DFT results

We ran r2SCAN+rVV10 on antipolar orthorhombic (Pbca) ZrO$_{2}$ co-doped with 3.12 cat.% Al and 3.12 cat.% Ta (fully relaxed, single Zr$_{30}$AlTaO$_{64}$ SQS) (remark: not checked against measurements) and found that its energy relative to the polar Pca21 phase is -7.8 meV per formula unit.
We ran r²SCAN on the tetragonal (P42/nmc) phase of HfO$_{2}$ doped with Al on 12.5% of cation sites, with 3.12% of the O sites vacant for charge compensation (fully relaxed, single Hf$_{28}$Al$_{4}$O$_{62}$ SQS) (remark: the same calculation in r2SCAN+rVV10 missed its lab check; a more distorted form of the stress-free polar phase is lower; the tetragonal cell is distorted, and is tetragonal only on average) and found that its energy relative to the polar Pca21 phase is -47.7 meV per formula unit.
When tetragonal Hf$_{0.75}$Zr$_{0.25}$O$_{2}$ (P42/nmc) (fully relaxed, single Hf$_{24}$Zr$_{8}$O$_{64}$ SQS) is calculated with r2SCAN+rVV10 (remark: this method missed its lab check), the energy relative to the polar Pca21 phase is 67.5 meV per formula unit.
We ran r²SCAN on ZrO$_{2}$ in the monoclinic P21/c phase with Ge on 6.25% of cation sites, the dopants occupying adjacent cation planes in turn, planes perpendicular to the polar-phase b axis (no applied stress or strain, modeled with a Zr$_{30}$Ge$_{2}$O$_{64}$ cell) (remark: not checked against measurements) and found that its energy relative to the polar Pca21 phase is -42.5 meV per formula unit.
We ran GGA-PBEsol on aluminum–silicon co-doped tetragonal Hf$_{0.5}$Zr$_{0.5}$O$_{2}$ (P42/nmc), on 12.5% and 6.25% of cation sites respectively, with 3.12% of O sites vacant as compensation (fully relaxed, single Hf$_{13}$Zr$_{13}$Al$_{4}$Si$_{2}$O$_{62}$ SQS) (remark: the same calculation in r2SCAN+rVV10 missed its lab check; the polar phase is strongly distorted; the tetragonal cell is distorted, and is tetragonal only on average) and found that its energy relative to the polar Pca21 phase is -94.4 meV per formula unit.
We ran r2SCAN+rVV10 on monoclinic (P21/c) ZrO2 with Al on 3.12% of the cation sites, Gd on 3.12% of the cation sites and compensating vacancies on 1.56% of the O sites (stress-free, one quasi-random Zr30AlGdO63 cell) (remark: not checked against measurements) and found that its energy relative to the polar Pca21 phase is -31.9 meV per formula unit.
When Ti-substituted HfO$_{2}$ (monoclinic, P21/c) with a Ti cation fraction of 18.8% (fully relaxed, single Hf$_{26}$Ti$_{6}$O$_{64}$ SQS) is calculated with r2SCAN+rVV10 (remark: not checked against measurements), the energy relative to the polar Pca21 phase is -59.0 meV per formula unit.
When lanthanum-doped Hf$_{0.5}$Zr$_{0.5}$O$_{2}$, monoclinic P21/c polymorph, 18.8% cation-site substitution, 4.69% of O sites vacant as compensation (fully relaxed, single Hf$_{13}$Zr$_{13}$La$_{6}$O$_{61}$ SQS) is calculated with HSE06 on r2SCAN+rVV10 geometries (remark: not checked against measurements; the polar phase is strongly distorted), the energy relative to the polar Pca21 phase is -0.4 meV per formula unit.
We ran r2SCAN+rVV10 on monoclinic ZrO$_{2}$ (P21/c) alloyed with In and Ta at 6.25% and 6.25% of the metal sites, respectively (fully relaxed, single Zr$_{28}$In$_{2}$Ta$_{2}$O$_{64}$ SQS) (remark: not checked against measurements) and found that its energy relative to the polar Pca21 phase is -28.1 meV per formula unit.
We ran HSE06 on r2SCAN+rVV10 geometries on the tetragonal (P42/nmc) phase of HfO$_{2}$ doped with Ca on 9.38% of cation sites, with 4.69% of the O sites vacant for charge compensation (fully relaxed, single Hf$_{29}$Ca$_{3}$O$_{61}$ SQS) (remark: the same calculation in r2SCAN+rVV10 missed its lab check; the polar phase is strongly distorted; a more distorted form of the stress-free polar phase is lower; the tetragonal cell is distorted, and is tetragonal only on average; nearer to cubic than to tetragonal) and found that its energy relative to the polar Pca21 phase is -51.5 meV per formula unit.
When aluminum–cerium co-doped tetragonal ZrO$_{2}$ (P42/nmc), on 6.25% and 3.12% of cation sites respectively, with 1.56% of O sites vacant as compensation (fully relaxed, single Zr$_{29}$Al$_{2}$CeO$_{63}$ SQS) is calculated with LDA (remark: the same calculation in r2SCAN+rVV10 missed its lab check), the energy relative to the polar Pca21 phase is -40.6 meV per formula unit.
We ran HSE06 on r2SCAN+rVV10 geometries on monoclinic (P21/c) ZrO$_{2}$ where Al and Ti occupy 12.5% and 6.25% of the cation sites and compensating vacancies occupy 3.12% of the O sites (fully relaxed, single Zr$_{26}$Al$_{4}$Ti$_{2}$O$_{62}$ SQS) (remark: not checked against measurements) and found that its energy relative to the polar Pca21 phase is -68.5 meV per formula unit.
When strontium-doped HfO$_{2}$, monoclinic P21/c polymorph, 6.25% cation-site substitution, 3.12% of O sites vacant as compensation (fully relaxed, single Hf$_{30}$Sr$_{2}$O$_{62}$ SQS) is calculated with GGA-PBEsol (remark: not checked against measurements), the energy relative to the polar Pca21 phase is -22.5 meV per formula unit.
We ran r²SCAN on indium-doped Hf$_{0.5}$Zr$_{0.5}$O$_{2}$, monoclinic P21/c polymorph, 12.5% cation-site substitution, 3.12% of O sites vacant as compensation (fully relaxed, single Hf$_{14}$Zr$_{14}$In$_{4}$O$_{62}$ SQS) (remark: not checked against measurements) and found that its energy relative to the polar Pca21 phase is -47.3 meV per formula unit.
We ran HSE06 on r2SCAN+rVV10 geometries on tetragonal HfO$_{2}$ (P42/nmc) with Ce on 6.25% of cation sites in a layer-by-layer filling of adjacent cation planes normal to the polar phase's b axis (no applied stress or strain, modeled with a Hf$_{30}$Ce$_{2}$O$_{64}$ cell) (remark: the same calculation in r2SCAN+rVV10 missed its lab check) and found that its energy relative to the polar Pca21 phase is 65.6 meV per formula unit.
When tetragonal (P42/nmc) ZrO2 with Sb on 18.8% of the cation sites and compensating vacancies on 4.69% of the O sites (stress-free, one quasi-random Zr26Sb6O61 cell) is calculated with HSE06 on r2SCAN+rVV10 geometries (remark: the same calculation in r2SCAN+rVV10 missed its lab check; the tetragonal cell is distorted, and is tetragonal only on average), the energy relative to the polar Pca21 phase is -26.3 meV per formula unit.
When Si-substituted Hf$_{0.5}$Zr$_{0.5}$O$_{2}$ (monoclinic, P21/c) with a Si cation fraction of 6.25% (fully relaxed, single Hf$_{15}$Zr$_{15}$Si$_{2}$O$_{64}$ SQS) is calculated with LDA (remark: not checked against measurements), the energy relative to the polar Pca21 phase is -41.1 meV per formula unit.
We ran HSE06 on r2SCAN+rVV10 geometries on co-substituted orthorhombic HfO$_{2}$ (space group Pbcn, No. 60) with cation-site occupancies of 12.5% Al and 6.25% Ce and 3.12% of the O sublattice unoccupied to balance the charge (fully relaxed, single Hf$_{26}$Al$_{4}$Ce$_{2}$O$_{62}$ SQS) (remark: not checked against measurements) and found that its energy relative to the polar Pca21 phase is -4.0 meV per formula unit.
When Ce-doped t-ZrO$_{2}$ (P42/nmc) at 12.5% of cation sites, with dopants filling successive neighbouring cation planes perpendicular to the polar-phase c axis (no applied stress or strain, modeled with a Zr$_{28}$Ce$_{4}$O$_{64}$ cell) is calculated with r²SCAN (remark: the same calculation in r2SCAN+rVV10 missed its lab check), the energy relative to the polar Pca21 phase is 6.5 meV per formula unit.
When monoclinic (P21/c) Hf$_{0.5}$Zr$_{0.5}$O$_{2}$ where Y and Gd occupy 3.12% and 3.12% of the cation sites and compensating vacancies occupy 1.56% of the O sites (fully relaxed, single Hf$_{15}$Zr$_{15}$YGdO$_{63}$ SQS) is calculated with r²SCAN (remark: not checked against measurements), the energy relative to the polar Pca21 phase is -43.0 meV per formula unit.
When monoclinic (P21/c) Hf$_{0.5}$Zr$_{0.5}$O$_{2}$ where Gd and Ga occupy 3.12% and 3.12% of the cation sites and compensating vacancies occupy 1.56% of the O sites (fully relaxed, single Hf$_{15}$Zr$_{15}$GdGaO$_{63}$ SQS) is calculated with HSE06 on r2SCAN+rVV10 geometries (remark: not checked against measurements), the energy relative to the polar Pca21 phase is -57.4 meV per formula unit.
We ran LDA on tetragonal (P42/nmc) Hf0.5Zr0.5O2 with Ti on 3.12% of the cation sites (stress-free, one quasi-random Zr16Hf15TiO64 cell) (remark: the same calculation in r2SCAN+rVV10 missed its lab check) and found that its energy relative to the polar Pca21 phase is 34.2 meV per formula unit.
When the antipolar Pbca phase of Hf$_{0.5}$Zr$_{0.5}$O$_{2}$ with 3.12% Ce substitution on the cation sublattice (fully relaxed, single Zr$_{16}$Hf$_{15}$CeO$_{64}$ SQS) is calculated with r²SCAN (remark: not checked against measurements), the energy relative to the polar Pca21 phase is -11.3 meV per formula unit.
When antipolar o-ZrO$_{2}$ (Pbca) with 12.5% Lu cation substitution compensated by 3.12% vacancies on the O sublattice (fully relaxed, single Zr$_{28}$Lu$_{4}$O$_{62}$ SQS) is calculated with r2SCAN+rVV10 (remark: not checked against measurements), the energy relative to the polar Pca21 phase is -11.0 meV per formula unit.